Computed values

PBE run on Ga2AlAsSb2 [Imm2], neutral As-on-Ga antisite (next to 4 Sb), 30-atom cell finished: average outward displacement of the defect's nearest neighbors = 0.111 Å, displacement d_max of the most displaced host atom = 0.126 Å
PBEsol run on lithium aluminide (LiAl) [No. 141], neutral Al vacancy, -0.75% biaxial strain in the (001) plane, 32-atom supercell finished: average outward displacement of the defect's nearest neighbors = -0.204 Å, displacement d_max of the most displaced host atom = 0.389 Å
r2SCAN run on IrCuAl2 [No. 67], neutral Cu-on-Ir antisite defect, 32-atom simulation cell finished: average outward displacement of the defect's nearest neighbors = 0.002 Å, displacement d_max of the most displaced host atom = 0.074 Å
PBEsol run on NiTeSe [No. 156], neutral Se-on-Te antisite defect, 27-atom simulation cell finished: average outward displacement of the defect's nearest neighbors = -0.045 Å, displacement d_max of the most displaced host atom = 0.056 Å
PBE run on WSiC2 [No. 186], neutral W vacancy, 32-atom simulation cell finished: average outward displacement of the defect's nearest neighbors = 0.166 Å, displacement d_max of the most displaced host atom = 0.475 Å
PBEsol run on TaNiSi [No. 216], neutral Ta vacancy, 24-atom simulation cell finished: average outward displacement of the defect's nearest neighbors = 0.040 Å, displacement d_max of the most displaced host atom = 0.085 Å
PBE run on ZnSnBi2 [No. 160], neutral Sn vacancy, 28-atom simulation cell finished: average outward displacement of the defect's nearest neighbors = -0.657 Å, displacement d_max of the most displaced host atom = 1.236 Å
PBE run on Sc3In2N5 [C2/m], neutral N vacancy (next to 1 In and 5 Sc), 30-atom cell finished: average outward displacement of the defect's nearest neighbors = 0.059 Å, displacement d_max of the most displaced host atom = 0.304 Å
PBE run on Hf3ZrO8 [Pmm2], neutral Zr-on-Hf antisite (site 1 of 2), 24-atom cell finished: average outward displacement of the defect's nearest neighbors = 0.015 Å, displacement d_max of the most displaced host atom = 0.016 Å
PBE run on strontium titanium oxide (SrTiO3) [No. 99], neutral O vacancy (4-fold site), 40-atom simulation cell finished: average outward displacement of the defect's nearest neighbors = 0.180 Å, displacement d_max of the most displaced host atom = 0.201 Å
PBEsol run on rhombohedral AlLaO3 [No. 167], neutral La vacancy, 40-atom simulation cell finished: average outward displacement of the defect's nearest neighbors = 0.092 Å, displacement d_max of the most displaced host atom = 0.269 Å
PBEsol run on GeSiO4 [No. 14], neutral Si vacancy, 36-atom simulation cell finished: average outward displacement of the defect's nearest neighbors = 0.120 Å, displacement d_max of the most displaced host atom = 0.211 Å
PBE run on ScGaAl2O6 [No. 146], neutral Al vacancy (site 2 of 2), 40-atom simulation cell finished: average outward displacement of the defect's nearest neighbors = 0.213 Å, displacement d_max of the most displaced host atom = 0.307 Å
r2SCAN run on B2 cobalt aluminide, neutral Co vacancy, 32-atom simulation cell finished: average outward displacement of the defect's nearest neighbors = -0.064 Å, displacement d_max of the most displaced host atom = 0.064 Å
PBEsol run on Y3Hf3CoHg2 [No. 38], neutral Co-on-Hg antisite defect, 27-atom simulation cell finished: average outward displacement of the defect's nearest neighbors = -0.104 Å, displacement d_max of the most displaced host atom = 0.317 Å
LDA run on Cu3Au-type Ag3In, neutral Ag-on-In antisite defect, 32-atom simulation cell finished: average outward displacement of the defect's nearest neighbors = -0.019 Å, displacement d_max of the most displaced host atom = 0.019 Å